compound, space group, case, functional, remark, result
In-Zn-O in the amorphous phase (In:Zn at. ratio 1:5), -, "O atom (bonded to 3 Zn; 2.81 Å from the defect) at an O vacancy holding one H (charge +1; as H on metal; the missing O was bonded to 4 Zn; nearest metals Zn at 1.9 Å, Zn at 2.0 Å, Zn at 2.1 Å, Zn at 2.1 Å and Zn at 3.5 Å)", LAK on r²SCAN geometries, such values missed their lab check; a learned potential made the glass, quadrupole coupling C_Q of ¹⁷O 4.22 MHz
fluorite CoSi₂ Σ9 (221)[1-10] symmetric tilt grain boundary with Ru replacing Co, -, areal solute density 0.79 atoms/nm², RPBE, not checked against measurements, segregation energy from the same sort of site in bulk CoSi2 (negative if bound) (most stable site) -0.66 eV
interstitial Ti inside the layer of free-standing monolayer TiS₃, -, -, rev-vdW-DF2, depends on the cell's size; a carrier spreads over the cell; the same atoms are lower as another defect; such values missed their lab check, transition level above valence band (+2/+1) -0.51 eV; transition level below conduction band (+2/+1) 0.81 eV; transition level relative to the vacuum level (+2/+1) -6.09 eV
transformation of Al(NH₂)₂(NH₃)(NHAl(NH₂)₂(NH₃)) into AlCl(NH₂)₂(NH₃) and Al(NH₂)₃(NH₃) by reaction with HCl under aqueous conditions, -, "1 M in pure H2O, no dissociation, no explicit solvent waters", ωB97M-V/SMD//B3LYP-D4, checked against only a few measurements, Gibbs energy of reaction at 25 °C -100.2 kJ/mol; electronic energy of reaction -89.2 kJ/mol
non-crystalline In–Ga–Zn oxide with [In]:[Ga]:[Zn] = 1:4:1, -, "10 non-hydroxyl O atoms (those within 4 Å of the defect) at interstitial H (charge +1; as a hydroxyl; nearest metals Ga at 2.3 Å, Ga at 2.4 Å, Zn at 2.5 Å, Zn at 2.6 Å and Ga at 3.1 Å)", r²SCAN, "not checked against measurements; a learned potential made the glass; without the cell's charged background, about 0.2 eV higher per unit of positive charge", mean initial-state O 1s binding-energy shift (relative to the same atoms without the defect) 0.20 eV
reaction of the OH⁻ anion with SiH₂(GeH₃)–GeH₃ (model compound for SiGe) that cleaves the Si–Ge linkage in water, -, "without additional explicit water molecules, etchant 1 mol L⁻¹, associative route", ωB97M-V/SMD//B3LYP-D4, "this method missed its lab check; with so few waters the separated reactants lie too high, so the etchant seems too reactive", electronic energy of the product complex relative to the separated reactants -104.0 kJ/mol
the gas-phase ion-pair formation e⁻ + AlCl2(dmp) → AlCl(dmp)⁺ + Cl⁻ + e⁻, -, dmp: 3-dimethylaminopropyl, CCSD(T)//ωB97X-D3(BJ), not checked against measurements, thermochemical threshold energy at 0 K 7.18 eV
GaN, -, "platinum interstitial, charge +1, spin 1/2, about C1 symmetry, nucleus: Pt with 3 N at 1.95 to 2.45 Å and 5 Ga at 2.23 to 2.67 Å, part of the defect and with the most spin", HSE06, "transition-metal guests' couplings missed their lab check; much of the isotropic part may be the PAW potential's error; the orbital term is left out, and may be large", isotropic ¹⁹⁵Pt hyperfine coupling a -523 MHz
Al₃Ti, "I4/mmm, no. 139", "suspended (112)-oriented film, 2.28 nm in thickness,, Al3Ti-type (D0₂₂), slab of 10 atomic layers", RPBE on rescaled r²SCAN geometries, this method missed its lab check on elements' work functions, work function 4.03 eV
Ga-Zn-O in the amorphous phase (Ga:Zn at. ratio 5:1), -, "Ga atom (bonded to 5 O at 1.88 to 2.07 Å), defect-free, melt-quenched sample 7", r²SCAN, "such values missed their lab check; a learned potential made the glass; the sign means little, as η is near 1", quadrupole coupling C_Q of ⁷¹Ga -22.4 MHz; field-gradient asymmetry η 0.99
OsAl, "Pm-3m, no. 221", "suspended (100)-oriented film, 0.75 nm in thickness,, atomic layers: 5, termination: Al on both faces", RPBE on rescaled r²SCAN geometries, -, density of states at the Fermi level 0.270 states/(eV atom)
the gas-phase dissociative ionization e⁻ + Mn(OH)(acac) → Mn(acac)⁺ + OH + 2 e⁻, -, acac: acetylacetonato, PBE0-D3(BJ)//ωB97X-D3(BJ), not checked against measurements, thermochemical threshold energy at 0 K 10.44 eV
amorphous Si4O5N2, -, "reaction Si-N + HCl → Si-Cl + H-N of one molecule with one Si-N bond, at one 1.73 Å bond picked as typical, with the attacked Si bonded to 2 O and 2 N, and the leaving N to 3 Si at angles of 123° and 125° to the bond", PBE0-D3(BJ) on r²SCAN+rVV10 geometries, a learned potential made the glass, "calculated gap of the cell at Γ (before the molecule comes) 6.07 eV; calculated gap of the cell at Γ (with the molecule beside it, before it reacts) 6.18 eV"
gaseous W(OMe)3, -, name: trimethoxotungsten, CCSD(T)//ωB97X-D3(BJ), not checked against measurements, vertical ionization energy 6.27 eV; adiabatic ionization energy 5.35 eV; adiabatic electron affinity 0.34 eV; anion vertical detachment energy 0.69 eV
non-crystalline In–Ga–Zn oxide with [In]:[Ga]:[Zn] = 1:3:6, -, "In atom (bonded to 6 O; 3.46 Å from the defect) at interstitial H (charge +1; as a hydroxyl; nearest metals Ga at 2.4 Å, Ga at 2.5 Å, Zn at 2.6 Å, Zn at 2.7 Å and Ga at 2.9 Å)", LAK on r²SCAN geometries, "such values missed their lab check, which had only other elements; a learned potential made the glass", quadrupole coupling C_Q of ¹¹⁵In 220 MHz
Si, -, "nitrogen interstitial paired with sulfur on a lattice site, charge 0, Cs symmetry, local vibrational mode: the 2nd highest of 3", r²SCAN, a nearby empty level may soften the modes too much; may depend on the cell's size and k-points, harmonic wavenumber 682 cm-1; harmonic wavenumber (¹⁵N in place of ¹⁴N at the defect's N) 669 cm-1; harmonic wavenumber (³⁰Si in place of ²⁸Si at a Si 1.74 Å from the defect's N) 675 cm-1
non-crystalline In–Ga–Zn oxide with [In]:[Ga]:[Zn] = 5:1:3, -, "O atom (bonded to 2 In and 2 Zn; 3.05 Å from the defect) at an O vacancy holding two H (charge +2; as one H on metal and a hydroxyl; the missing O was bonded to 2 In and 2 Zn; nearest metals In at 1.9 Å, Zn at 2.1 Å, Zn at 2.2 Å, In at 2.6 Å and Zn at 3.7 Å)", LAK on r²SCAN geometries, such values missed their lab check; a learned potential made the glass, quadrupole coupling C_Q of ¹⁷O 2.68 MHz
GaSb, "F-43m, no. 216", "recoil event initiated on the antimony sublattice, PKA coordinated by 4 Ga, 144-atom supercell, 0 K, recoil direction [0.17 -1 0.01], 48° from the direction to a bonded neighbor, impact parameter 1.8 Å with the Ga atom 4.8 Å ahead, single trajectory, PKA energy 15.7 eV", r²SCAN molecular dynamics, -, kinetic energy of the struck atom (at 78.28 fs) 5.22 eV; kinetic energy of the struck atom (at 120.02 fs) 1.08 eV; kinetic energy of the struck atom (at 172.52 fs) 0.19 eV; kinetic energy of the struck atom (at 255.02 fs) 0.31 eV; kinetic energy of the struck atom (at 382.52 fs) 0.55 eV; kinetic energy of the struck atom (at 577.52 fs) 0.09 eV
α-cristobalite SiO2(101) with 4.9 single silanols per nm², -, "N atom (in C4H12N2Sb; bonded to 2 C and Sb; one of 2 alike) of the adsorbed product of the step O-H* + Sb(NMe2)3 → O-Sb(NMe2)2* + HNMe2, coverage 0.61 per nm²", PBEsol ΔSCF on r²SCAN+rVV10 geometries, "not checked against measurements; the product may have lower forms; less sure, as electrons probably drifted into a level that the hole pulls down", core-level N 1s binding-energy shift (relative to N bonded to 2 C and Sb in gaseous Sb(NMe2)3) 0.57 eV
glassy CaMgSi₂O₆, -, "reaction Si-O + NH3 → Si-NH2 + H-O of one molecule with one Si-O bond, at one 1.62 Å bond picked for a low transition state, with the attacked Si bonded to 4 O, and the leaving O to 1 Si, 2 Mg and 1 Ca at angles of 77°, 96° and 147° to the bond, in the product", r²SCAN+rVV10, a learned potential made the glass; other bonds change too; the attacked bond doesn't fully break, distance from the attacked Si to the leaving O 1.83 Å; distance from the attacked Si to the molecule's N 1.92 Å; distance from the molecule's N to the transferred H 2.26 Å; distance from the leaving O to the transferred H 0.99 Å
non-crystalline In–Ga–Zn oxide with [In]:[Ga]:[Zn] = 5:1:6, -, "O atom (neighbours Ga at 1.86 Å (which has 4 O), Ga at 1.92 Å (3 O), In at 2.11 Å (6 O); 3.03 Å from the defect) at an O vacancy with one H 2.7 Å away (charge -1; as H on metal; the missing O was bonded to 1 In, 1 Ga and 1 Zn; the metals nearest to the vacant site are Ga at 1.6 Å, Zn at 1.7 Å, In at 2.3 Å, Zn at 3.2 Å and Zn at 3.7 Å)", r²SCAN, "not checked against measurements; a learned potential made the glass; it may ionize in a larger cell; metals trap two of the electrons, and in HSE06 such forms are almost never as stable as charge +1; without the cell's charged background, about 0.2 eV higher per unit of positive charge; with the core hole its sign may differ", initial-state O 1s binding-energy shift (relative to its element's mean in the defect-free film) 0.12 eV; initial-state O 1s binding-energy shift (relative to the same atom without the defect) -0.68 eV
(110) face of germanium capped with chlorine atoms, -, "neutral Te atom on Ge's site, 1.36 nm² supercell", r²SCAN+rVV10, this method missed its lab check; includes the strain of a crowded layer; the dopant has lost some of that site's bonds, segregation energy from the sixth atomic layer to the second atomic layer (negative if favourable) -1.42 eV
InGaZnO4, P2/m, "Mg on Zn's site next to a vacancy of In, with its cations ordered, on the In site with 6 O neighbours at a mean 2.19 Å, net spin 2 μB at charge -1 and 1 μB at charge -2", r²SCAN, the same atoms are lower as another defect; such values missed their lab check, "effective phonon energy (charge -1, along the -1/-2 configuration coordinate) 22 meV; relaxation energy (charge -2, from the geometry of charge -1) 0.53 eV; Huang Rhys factor (charge -2, from the geometry of charge -1) 15; effective phonon energy (charge -2, along the -1/-2 configuration coordinate) 24 meV; emission width at 0 K (electron capture at charge -1) 0.37 eV"
InP, -, "indium on the phosphorus site, spin-polarized, total moment 0 μB at charge state +4 and 1 μB at charge state +3", DD-r²SCAN, one charge is never the lowest (negative U), transition level above valence band (+4/+3) 0.29 eV; transition level below conduction band (+4/+3) 1.19 eV
amorphous Ga-Zn oxide (Ga:Zn = 1:2), -, "O atom (bonded to 3 Ga; 3.32 Å from the defect) at an O vacancy (charge 0; the missing O was bonded to 1 Ga and 3 Zn; nearest metals Zn at 1.7 Å, Zn at 1.8 Å, Zn at 1.9 Å, Ga at 3.0 Å and Zn at 3.2 Å)", HSE06 on r²SCAN geometries, such values missed their lab check; a learned potential made the glass; includes a lasting rearrangement of the glass, quadrupole coupling C_Q of ¹⁷O 6.24 MHz
ordered Hf₀.₅Zr₀.₅O₂, "Pc, no. 7", "vacant zirconium site paired with tungsten substituting for hafnium, polar orthorhombic phase, Hf and Zr in alternate (001) planes, charge -3, spin 1/2, about C1 symmetry, nucleus: O with 1 W at 1.94 Å, 1 Zr at 2.21 Å and 1 Hf at 2.24 Å, 1.94 Å from the atom with the most spin", HSE06, -, isotropic ¹⁷O hyperfine coupling a 0.17 MHz; axial ¹⁷O hyperfine coupling b (A∥ = a + 2b) -9.04 MHz; quadrupole coupling eQVzz/h of ¹⁷O 3.17 MHz; field-gradient asymmetry η 0.71; net spin on the atom (in its Voronoi cell) 0.063 electrons; net p spin on the atom (in its PAW sphere) 0.027 electrons
Pt_5 on clean RuO₂(110), -, "most favorable adsorption geometry found, cluster unreacted with the surface", PBEsol, the same calculation in r2SCAN+rVV10 missed its lab check; the slab's magnetism may be an artefact, binding energy per atom against isolated adatoms (positive if bound) 1.48 eV; energy to detach one atom as an isolated adatom 2.30 eV; energy per atom relative to the bulk metal 1.26 eV; energy to split into adsorbed clusters of 3 and 2 atoms 2.71 eV
Pca2_1 Hf₀.₅Zr₀.₅O₂ (001) slab in vacuum (6 cation layers), -, "c as polar axis, alternating Hf and Zr planes, 1×2 cell, positive face terminated by 2 OH⁻ and negative face by 2 H⁺, 1 Ba for Hf with 1 O vacancy per cell of 53 Å², dopants in the outermost cation layer on the positive side", r²SCAN+rVV10, not checked against measurements; includes a lasting rearrangement of the host, solution energy (taking up rock-salt BaO and giving off monoclinic HfO2) -1.824 eV per Ba
MoO₂Cl* on Si-terminated Mo₃Si(110) precovered with 17.7 Si*/nm², -, supercell area of 1.35 nm², RPBE//rev-vdW-DF2, the same calculation in rev-vdW-DF2 missed its lab check on clean surfaces; the search may have missed a lower arrangement of the layer, adsorption energy (negative if bound) -2.28 eV
Ga-Zn-O in the amorphous phase (Ga:Zn at. ratio 2:1), -, "Zn atom (with a share of the trapped electrons; neighbours O at 1.99, 2.06 and 2.12 Å; nearest metal Zn at 2.38 Å; 4.31 Å from the defect) at interstitial H (charge -1; as a hydroxyl; nearest metals Ga at 2.4 Å, Zn at 2.6 Å, Zn at 2.7 Å, Zn at 3.1 Å and Ga at 3.2 Å)", LAK ΔSCF on r²SCAN geometries, "not checked against measurements; a learned potential made the glass; metals trap two of the electrons; without the cell's charged background, about 0.2 eV higher per unit of positive charge", core-level Zn 2p binding-energy shift (relative to its element's mean in the defect-free film) -0.39 eV
"As dangling bond (backed by one As, one Ga and one In) with added Cl near the interface of Al₂O₃ on As-terminated In₀.₅Ga₀.₅As(001)", -, "1.3 Å inside In₀.₅Ga₀.₅As from interface 2, where its bottom As-terminated (001) surface meets Al₂O₃", HISS, "one site in one model; the site was built around H, so may be tight; a lower structure may be missing; the passivant also bonds to other atoms; a nearby site is lower; a lower state of another sort isn't counted; not checked against measurements", binding energy (positive if bound) relative to a free Cl atom (charge 0 before and after) 2.55 eV; binding energy (positive if bound) relative to a free Cl atom (Fermi level at mid-gap of In0.5Ga0.5As) 2.34 eV
non-crystalline In–Ga–Zn oxide with [In]:[Ga]:[Zn] = 2:1:1, -, "H atom (of a hydroxyl; nearest O at 0.981 and 2.02 Å; its O has Zn at 2.02 Å (which has 5 O), In at 2.19 Å (6 O), In at 2.56 Å (5 O); H at 2.29 Å) at two interstitial H from a split H2 (charge 0; as one H on metal and a hydroxyl; the metals nearest to either H are In at 1.7 Å, Zn at 2.5 Å, Ga at 2.6 Å, In at 2.6 Å and Ga at 3.0 Å)", HSE06 on r²SCAN geometries, "such values missed their lab check, which had only other elements; a learned potential made the glass; the structure isn't a minimum in HSE06", quadrupole coupling C_Q of ²H 0.251 MHz; field-gradient asymmetry η 0.06